Calculated properties

BaCuInS3 (space group Cmcm)
functional: an independent-particle absorption spectrum (r2SCAN, shifted to HSE06's gap)
electronic permittivity by independent particles: 6.75
long-wave birefringence by independent particles: 0.069
long-wave refractive index by independent particles: 2.60
spread of the onset of absorption between polarisations: 0.12 eV
calculated height of the onset of absorption above the band gap: 0.14 eV